Simulation summary

PBEsol+U predicts that Eu<sub>2</sub>NiPdZn<sub>2</sub>Al<sub>4</sub> (Amm2) (remark: doubtful: it includes the strain energy of another functional's geometry) has a mixing enthalpy with respect to I4mm EuNiZnAl<sub>2</sub> and I4mm EuPdZnAl<sub>2</sub> of -0.003 meV per atom.